Simulation summary

Calculations on melt-quenched amorphous Te₈₀Ge₂₀ with r²SCAN+rVV10 (remark: a learned potential made the glass) yield a mass density (ρ) of 5.435 g/cm^3, a Young's modulus of 19.1 GPa, an average number of nearest neighbors per atom of 2.53, an average bond length of 2.721 Å and a ΔE_form of 0.0788 eV per atom.
Calculations on amorphous Si51B34P15 oxide with r²SCAN+rVV10 (remark: a learned potential made the glass) yield a mass density (ρ) of 2.224 g/cm^3, a Young's modulus of 48.8 GPa, an avg. CN of cations of 3.69, an average bond length of 1.537 Å and a ΔE_form of -2.71 eV per atom.
With a learned potential, we obtain for melt-quenched amorphous Ge₁₅Si₂₀As₂₅S₄₀ (at.%) a mass density (ρ) of 2.862 g/cm^3, a number of atoms per unit volume of 35.86 atoms/nm³ and an average number of nearest neighbors per atom of 2.945.
Calculations on melt-quenched amorphous Al₀.₄Si₀.₄Y₀.₂O₀.₆₈N₀.₆₈ with r²SCAN+rVV10 (remark: a learned potential made the glass) yield a mass density (ρ) of 3.559 g/cm^3, a Young's modulus of 166 GPa, an avg. CN of cations of 4.55, an average bond length of 1.941 Å and a ΔE_form of -2.27 eV per atom.
Calculations on melt-quenched amorphous H₅₀C₃₀O₁₀Si₁₀ (density 1.968 g/cm³) with r²SCAN+rVV10 (remark: a learned potential made the glass) yield a Young's modulus of 79.5 GPa, an average bond length of 1.657 Å, a ΔE_form of -0.467 eV per atom and a scalar pressure of 7.3 GPa.
Calculations on amorphous Zn50Ge22W17Al11 oxide with r2SCAN (remark: a learned potential made the glass) yield a total dielectric constant (electronic + ionic) of 12.3.
Calculations on melt-quenched amorphous Si₀.₅₄Al₀.₂₄Ta₀.₂₂O₁.₅₇N₀.₂₈ with HSE06 (remark: a learned potential made the glass) yield a theoretical bandgap with tail states of 3.74 eV.
With r²SCAN with HSE06's shift, we obtain for melt-quenched amorphous HfO₂–Sc₂O₃–Al₂O₃ (81 mol% HfO₂, 13.1 mol% Sc₂O₃, 6 mol% Al₂O₃) (remark: a learned potential made the glass) a theoretical optical band gap (Tauc) of 5.52 eV and an index of refraction at 633 nm of 2.057.
Calculations on melt-quenched amorphous SiO₂–K₂O (85.1 mol% SiO₂, 14.9 mol% K₂O) with r2SCAN (remark: a learned potential made the glass) yield a total dielectric constant (electronic + ionic) of 5.20.
With r2SCAN, we obtain for melt-quenched amorphous Ga₂O₃–GeO₂–ZnO–WO₃ (17.6 mol% Ga₂O₃, 30.6 mol% GeO₂, 28.2 mol% ZnO, 23.5 mol% WO₃) (remark: a learned potential made the glass) a total dielectric constant (electronic + ionic) of 9.86.
With r²SCAN+rVV10, we obtain for melt-quenched amorphous La₂O₃–TiO₂–GeO₂ (35.1 mol% La₂O₃, 54.1 mol% TiO₂, 10.8 mol% GeO₂) (remark: a learned potential made the glass) a mass density (ρ) of 5.351 g/cm^3, a Young's modulus of 93.7 GPa, an avg. CN of cations of 6.26, an average bond length of 2.272 Å and a ΔE_form of -3.48 eV per atom.
With r²SCAN+rVV10, we obtain for melt-quenched amorphous B₂₈H₂₂N₃₁Si₁₉ (density 2.561 g/cm³) (remark: a learned potential made the glass) a Young's modulus of 203 GPa, an average bond length of 1.685 Å, a ΔE_form of -0.484 eV per atom and a scalar pressure of 8.9 GPa.
Calculations on melt-quenched amorphous Si₁₈Sb₂₆Te₄₂Se₁₄ (at.%) with r²SCAN+rVV10 (remark: a learned potential made the glass) yield a mass density (ρ) of 4.947 g/cm^3, a Young's modulus of 19.7 GPa, an average number of nearest neighbors per atom of 2.69, an average bond length of 2.654 Å and a ΔE_form of -0.0528 eV per atom.
With r²SCAN with HSE06's shift, we obtain for melt-quenched amorphous SiO₂–K₂O–Na₂O (66.7 mol% SiO₂, 18.7 mol% K₂O, 14.7 mol% Na₂O) (remark: a learned potential made the glass) a theoretical optical band gap (Tauc) of 5.28 eV and an index of refraction at 633 nm of 1.494.
With r²SCAN with HSE06's shift, we obtain for melt-quenched amorphous Si₀.₈₄Zr₀.₁₆O₀.₈N₀.₈ (remark: a learned potential made the glass) a theoretical optical band gap (Tauc) of 3.94 eV and an index of refraction at 633 nm of 1.904.
With a learned potential, we obtain for melt-quenched amorphous Ge₇Si₂₀S₇₃ (at.%) a mass density (ρ) of 1.775 g/cm^3, a number of atoms per unit volume of 31.34 atoms/nm³ and an average number of nearest neighbors per atom of 2.555.
Calculations on melt-quenched amorphous Ge₃₄Te₂₆S₄₀ (at.%) with r²SCAN with HSE06's shift (remark: a learned potential made the glass; this method failed a lab check: Tauc gap, between like materials) yield a theoretical optical band gap (Tauc) of 1.06 eV.
Calculations on melt-quenched amorphous Ta₂O₅–Al₂O₃–WO₃–ZrO₂ (56.2 mol% Ta₂O₅, 22.3 mol% Al₂O₃, 12.5 mol% WO₃, 8.9 mol% ZrO₂) with r²SCAN with HSE06's shift (remark: a learned potential made the glass) yield a theoretical optical band gap (Tauc) of 4.51 eV and an index of refraction at 633 nm of 2.018.
With r²SCAN+rVV10, we obtain for amorphous Hf57Lu43 oxide (remark: a learned potential made the glass) a mass density (ρ) of 9.386 g/cm^3, a Young's modulus of 138 GPa, an avg. CN of cations of 6.32, an average bond length of 2.164 Å and a ΔE_form of -3.75 eV per atom.
With r2SCAN, we obtain for a-Mo₅₅Al₅B₄₀ (at.%) (remark: a learned potential made the glass) a mass density (ρ) of 8.185 g/cm^3, an average number of nearest neighbors per atom of 11.4, an average bond length of 2.567 Å and a ΔE_form of -0.107 eV per atom.
With r2SCAN, we obtain for amorphous Ta93Bi7 oxide (remark: a learned potential made the glass) a total dielectric constant (electronic + ionic) of 18.5.
Calculations on melt-quenched amorphous Al₂O₃–MgO–SiO₂ (25.4 mol% Al₂O₃, 45.1 mol% MgO, 29.5 mol% SiO₂) with r2SCAN (remark: a learned potential made the glass) yield an energy of formation per atom of -2.998 eV per atom.
With r2SCAN, we obtain for melt-quenched amorphous ZnO-Ga₂O₃-In₂O₃ (molar ratio 81.7:14.8:3.6) (remark: a learned potential made the glass) a total dielectric constant (electronic + ionic) of 12.0.
Calculations on melt-quenched amorphous SiO₂–CaO–B₂O₃ (55.9 mol% SiO₂, 32.4 mol% CaO, 11.7 mol% B₂O₃) with r²SCAN with HSE06's shift (remark: a learned potential made the glass) yield a theoretical optical band gap (Tauc) of 6.80 eV and an index of refraction at 633 nm of 1.555.
Calculations on melt-quenched amorphous SiO₂–La₂O₃ (88.9 mol% SiO₂, 11.1 mol% La₂O₃) with r2SCAN (remark: a learned potential made the glass) yield a total dielectric constant (electronic + ionic) of 6.84.
With r2SCAN, we obtain for melt-quenched amorphous Ga₂O₃-ZnO-In₂O₃ (molar ratio 46.1:43.8:10.2) (remark: a learned potential made the glass) a total dielectric constant (electronic + ionic) of 12.0.
With r²SCAN+rVV10, we obtain for melt-quenched amorphous Si₀.₈₄B₀.₁₆O₀.₃₃N₁.₀₆ (remark: a learned potential made the glass) a mass density (ρ) of 2.757 g/cm^3, a Young's modulus of 185 GPa, an avg. CN of cations of 3.81, an average bond length of 1.685 Å and a ΔE_form of -1.40 eV per atom.
Calculations on non-crystalline SiCaMgAlON (32.3 at.% Si, 6.1 at.% Ca, 3.1 at.% Mg, 2.2 at.% Al, 14.6 at.% O and 41.7 at.% N) with r²SCAN with HSE06's shift (remark: a learned potential made the glass) yield a theoretical optical band gap (Tauc) of 4.78 eV and an index of refraction at 633 nm of 1.945.
With r²SCAN with HSE06's shift, we obtain for melt-quenched amorphous As₇Te₅₄Se₃₉ (at.%) (remark: a learned potential made the glass) an index of refraction at 1550 nm of 4.172.
With r²SCAN with HSE06's shift, we obtain for amorphous Si54Mg46 oxynitride with 38% N (remark: a learned potential made the glass) a theoretical optical band gap (Tauc) of 5.13 eV and an index of refraction at 633 nm of 1.767.
Calculations on amorphous Si53Al34Ca13 oxynitride with 40% N with r²SCAN with HSE06's shift (remark: a learned potential made the glass) yield a theoretical optical band gap (Tauc) of 5.15 eV and an index of refraction at 633 nm of 1.782.
With r2SCAN, we obtain for a-Ca₇₀Ti₂₀La₅B₅ (at.%) (remark: a learned potential made the glass) a mass density (ρ) of 2.062 g/cm^3, an average number of nearest neighbors per atom of 12.0, an average bond length of 3.662 Å and a ΔE_form of 0.141 eV per atom.